Computed values

Compound, Space group, Case, Method, Remark, Result
interstitial oxygen in amorphous indium zinc oxide (In:Zn = 1:3), -, "at a site where it rests at charge 0 as a peroxide ion, with O bonded to Zn at 1.98 Å, In at 2.18 Å, and O bonded to Zn at 1.94 Å, Zn at 2.08 Å, In at 2.27 Å", HSE06, "a learned potential made the glass; not checked against measurements, and a related check on crystals missed; a single hole may be bound too weakly; one site in one model; includes a lasting rearrangement of the glass", charge-state transition level (-/0) under the CBM 0.29 eV; acceptor ionization energy (-/0) 1.79 eV
"process e⁻ + (SiCl₃)₂O → SiCl₃O + SiCl₃⁻ (dissociative attachment, gas phase)", -, parent molecule: hexachlorodisiloxane, PBE0-D3(BJ)//ωB97X-D3(BJ), not checked against measurements, thermochemical threshold at 0 K 2.84 eV
two-atom system of uncharged P and Tc in free space, -, "lowest electronic state found, head-on collision, by centre-of-mass energy", scalar-relativistic r²SCAN, not checked against measurements; r2SCAN's free Tc atom has a configuration that isn't the lowest in CCSD(T), internuclear separation at closest approach for E = 1 eV 1.641 Å; internuclear separation at closest approach for E = 3 eV 1.579 Å; internuclear separation at closest approach for E = 10 eV 1.443 Å; internuclear separation at closest approach for E = 30 eV 1.253 Å; internuclear separation at closest approach for E = 100 eV 1.006 Å
the gas-phase dissociative electron attachment e⁻ + Si(OMe)3(StBu) → Si(OMe)3⁻ + StBu, -, -, PBE0-D3(BJ)//ωB97X-D3(BJ), not checked against measurements, thermochemical threshold at 0 K 2.64 eV
Ti-doped Σ9 (221)[1-10] symmetric tilt grain boundary in fcc Cu, -, "substituting for Cu, 2.61 solute atoms per nm²", PBEsol + Landauer transport, the same calculation in r2SCAN missed its lab check on pure metals' clean boundaries; may not be converged, ΔRA relative to the clean boundary 0.335 fΩ m²; RA product 0.582 fΩ m²; 1 − T̄ (T̄ = mean electron transmission probability) 39.9 %; specific Landauer conductance (per unit area) 0.6858 ×10¹⁵ S/m²
Al vacancy on the Al termination of C15-phase Al₂Lu(111), -, "ideal cut, lowest-energy termination", RPBE + transition-state theory with r²SCAN vibrations, the same calculation in r2SCAN missed its lab check on pure metals' adatoms, log₁₀(Dd / cm² s⁻¹) at 300 °C -7.6; common logarithm of the surface mass-transport product δD (cm³/s) in stoichiometric material at 100 °C -30.2; common logarithm of the surface mass-transport product δD (cm³/s) in stoichiometric material at 300 °C -22.7; common logarithm of the surface mass-transport product δD (cm³/s) in stoichiometric material at 400 °C -20.7
gas-phase ion-pair formation e⁻ + SiEtF3 → SiF3⁻ + C2H5⁺ + e⁻, -, -, B2GP-PLYP-D3(BJ)//ωB97X-D3(BJ), not checked against measurements, thermochemical threshold at 0 K 9.87 eV
the gas-phase silylation InCl3 + Si2H6 → In(SiH3)Cl2 + SiH3Cl, -, -, transition-state theory with Eckart tunneling on PW6B95-D3(BJ)//ωB97X-D3(BJ), not checked against measurements, common logarithm of the high-pressure limiting rate coefficient in cm³ molecule⁻¹ s⁻¹ at 100 °C -27.7; common logarithm of the high-pressure limiting rate coefficient in cm³ molecule⁻¹ s⁻¹ at 200 °C -24.9; common logarithm of the high-pressure limiting rate coefficient in cm³ molecule⁻¹ s⁻¹ at 300 °C -23.0; common logarithm of the high-pressure limiting rate coefficient in cm³ molecule⁻¹ s⁻¹ at 400 °C -21.6
amorphous Zn2SiO4, -, "reaction Si-O + HF → Si-F + H-O of one molecule with one Si-O bond, at one 1.6 Å bond picked for a low transition state, with the attacked Si bonded to 4 O, and the leaving O to 1 Si and 1 Zn at an angle of 109° to the bond, at the transition state", r²SCAN+rVV10, a learned potential made the glass; other bonds change too; a higher saddle may lie on the way, net charge on the attacked Si by Bader partitioning 3.22 e; Bader charge on the leaving O atom -1.46 e; partial charge (Bader) on the molecule's F -0.80 e; AIM charge on the hydrogen atom being transferred 0.67 e
interstitial H in a stack of amorphous HfO₂ sandwiched between TiN(001) electrodes, -, "1.6 Å from the electrode's outer plane at interface 1, 8.6×10¹³ per cm²", LAK, one site in one model, electrons donated by the defect to the electrode (Bader) -0.43; Bader effective charge of the H atom (negative = electrons gained) -0.62 e
free-standing rhombohedral (R3) HfO₂(111) slab with 5 cation layers, -, "indexed on a 5.1 × 5.1 × 5.1 Å cell, in-plane lattice relaxed, with areas as cut, bare, faces named by its polarization as cut", r²SCAN+rVV10, not checked against measurements, parent bulk phase energy with the monoclinic (P21/c) bulk set to zero 189.1 meV per cation
the first transition state in the aqueous cleavage of the Si-N bond of Si(OH)2-NH in the ring Si(OH)2NH(SiH2NH)3 (a cluster model of silicon nitride) by HF, -, "3 further explicit waters, etchant at 1 mol/L, associative path; at this point: Si-F forms", ωB97M-V/SMD//B3LYP-D4, -, bond order (Wiberg) of the Si–N linkage to the departing fragment 0.76; IAO partial charge of the central Si 1.84 e; IAO charge on the leaving N -1.20 e; WBI of the forming Si–F bond 0.17
the gas-phase dissociation Zn(CF3)2 → Zn(CF3) + CF3, -, -, ωB97M-V//ωB97X-D3(BJ), not checked against measurements, bond dissociation energy (BDE) at 0 K 3.11 eV
low-density amorphous structure of InGaZnO₄ at 5.24 grams per cubic centimetre, -, "O atom (bonded to 1 In and 2 Ga at 1.89 to 2.10 Å), defect-free, quenched sample 7", LAK on r²SCAN geometries, such values missed their lab check; a learned potential made the glass, ¹⁷O C_Q 5.34 MHz
"W on the Hf sublattice at the 180° domain boundary on (100) in polar orthorhombic Hf₀.₅Zr₀.₅O₂ (Pca2_1, No. 29)", -, "with the tetragonal pattern reversed and the polar layers in register, cations ordered in planes that alternate along c, charge +2, defect at (0, 0, 0) of the non-polar parent's cell, one defect per 51 Å² of wall, wall moving with oxygen crossing the cation plane", LDA on r²SCAN+rVV10 geometries, not checked against measurements, activation energy for motion of an equal area of pristine domain wall 0.138 eV
gas-phase ion-pair formation e⁻ + VO(OMe)3 → V(OMe)3⁺ + O⁻ + e⁻, -, -, r²SCAN-D4//ωB97X-D3(BJ), not checked against measurements, thermochemical threshold at 0 K 11.51 eV
SiBrI₂ surface species on a TaSi₂(10-12) slab with silicon termination, -, -, rev-vdW-DF2, -, "d_min(Si–Ta), adsorbate Si to surface Ta 2.57 Å; d_min(I–Si), adsorbate I to surface Si 3.08 Å; d_min(I–Ta), adsorbate I to surface Ta 3.10 Å; Br–Si bond length in the adsorbate 2.28 Å; maximum Si-I bond length within the adsorbate 2.71 Å"
Al/Ni-terminated NiAl(110) with O at the transition state for inward diffusion, -, "1.4 O atoms/nm², between its most stable site up to 2.15 Å deep and that 2.15 to 4.3 Å deep", rev-vdW-DF2, -, Bader charge on O -1.59 e
V_O with 2 added H near the a-HfO₂/a-InGa₃Zn₂O₈ interface, -, 6.3 Å into the amorphous InGa3Zn2O8 from interface 1, HSE06, one site in one model; the passivant doesn't stay bonded at the defect; a nearby site is lower; a lower state of another sort isn't counted; not checked against measurements, "binding energy against dissociation into 2 free H atoms (positive = bound), at EF = EC of amorphous InGa₃Zn₂O₈ 4.89 eV"
two-atom system of uncharged S and La in free space, -, "lowest electronic state found, relative to the separate atoms", scalar-relativistic r²SCAN, not checked against measurements, interatomic potential energy U(r) at r = 0.25 Å 9317.4 eV; interatomic potential energy U(r) at r = 0.3 Å 6144.7 eV; interatomic potential energy U(r) at r = 0.35 Å 4130.3 eV; interatomic potential energy U(r) at r = 0.4 Å 2888.9 eV; interatomic potential energy U(r) at r = 0.45 Å 2095.7 eV; interatomic potential energy U(r) at r = 0.5 Å 1565.8 eV
BH₂N(CH₃)₂* → BHN(CH₃)₂* + H* on Mo(111), -, -, optB88-vdW//rev-vdW-DF2, not checked against measurements, "reaction energy relative to isolated adsorbed species, without coadsorbate interactions -0.20 eV"
fluorite-type PtAl₂, -, r2SCAN structure, PBEsol, -, vF (Fermi-surface average) 10.7 ×10⁵ m/s
unsupported (101) slab of rutile SnO₂ (space group P42/mnm) containing 7 cation layers, -, bare, PBEsol on r²SCAN+rVV10 geometries, not checked against measurements, γ_surf (mean of both faces) 1.56 J/m2; energy relative to bulk rutile (P42/mnm) 377.2 meV per cation; magnitude of the vacuum potential step across the slab 0.00 eV
Ir(cyclo[C(CHCH3)CHCHCHCH])(cod) adsorbed on Si-terminated IrSi(011) (axes b < a < c), -, "cod: 1,5-cyclooctadiene", r²SCAN+rVV10//rev-vdW-DF2, "the same calculation in rev-vdW-DF2 missed its lab check; some starts fell apart, so it may be short-lived", "formation energy (reference species: Ir(s), CH₄(g), H₂(g)) 14.61 eV"
one Cr atom on substrate-free monolayer 1H-WS₂ with a W-centred vacancy including three of its first-shell S atoms (cut from the top face), -, -, rev-vdW-DF2 on r²SCAN+rVV10 geometries, not checked against measurements; leaving the opening costs more, "activation energy for passing through the sheet from above, starting from the landing site 0.24 eV; energy barrier for penetration through the sheet from below, measured from the landing site 0.01 eV"
GaEt3 adsorbed on a free monolayer of MoS2, -, "coverage 0.72 per nm², intact", r²SCAN+rVV10, -, E_def(surface) 0.00 eV; adsorbate distortion energy 0.02 eV; interaction energy between the distorted adsorbate and distorted surface -0.74 eV; nonlocal dispersion contribution to the adsorption energy -0.52 eV
gas-phase reaction Mo(EtCp)2H2 + H2 → Mo(EtCp)H3 + EtCpH, -, -, CCSD(T)//PBE0-D3(BJ), not checked against measurements; the saddle lies below the separated products; the products need a change of spin; oxidative addition wasn't searched, single-step enthalpy barrier at 298 K from separated reactants 293.5 kJ mol⁻¹
gas-phase dissociative ionization e⁻ + AsH2(NHMe) → AsH2⁺ + NHMe + 2 e⁻, -, -, ωB97M-V//ωB97X-D3(BJ), not checked against measurements, thermochemical threshold at 0 K 11.80 eV
the gas-phase ion-pair formation e⁻ + MoO2Cl(NMe2) → MoO2(NMe2)⁺ + Cl⁻ + e⁻, -, -, ωB97M-V//ωB97X-D3(BJ), not checked against measurements, thermochemical threshold at 0 K 8.76 eV
TiAl₃, "I4/mmm, #139", "[010](001) slip, between atomic planes 2.14 Å apart", PBEsol on r²SCAN geometries, not checked against measurements, "unstable stacking energy, atoms relaxed only perpendicular to the fault plane 1991 mJ/m²"
the gas-phase ligand exchange Ni(CH2CHCH2)2 + Zn(C2H5)2 → Ni(CH2CHCH2)(C2H5) + Zn(CH2CHCH2)(C2H5), -, -, transition-state theory with Eckart tunneling on PBE0-D3(BJ)//ωB97X-D3(BJ), not checked against measurements, common logarithm of the high-pressure limiting rate coefficient in cm³ molecule⁻¹ s⁻¹ at 100 °C -21.0; common logarithm of the high-pressure limiting rate coefficient in cm³ molecule⁻¹ s⁻¹ at 200 °C -18.4; common logarithm of the high-pressure limiting rate coefficient in cm³ molecule⁻¹ s⁻¹ at 300 °C -17.2; common logarithm of the high-pressure limiting rate coefficient in cm³ molecule⁻¹ s⁻¹ at 400 °C -16.8
nitrogen incorporated in place of oxygen in an amorphous Ga-Zn-O network (Ga-to-Zn ratio of 2 to 1), -, "at an O site originally bonded to Ga at 1.85 Å, Ga at 2.03 Å, Zn at 2.12 Å, Zn at 2.15 Å, Fermi level at the conduction band minimum, against ½N2 and ½O2", HSE06 (relaxed in HSE06), "a learned potential made the glass; not checked against measurements, and a related check on crystals missed; one site in one model; includes a lasting rearrangement of the glass", formation energy at charge +1 5.72 eV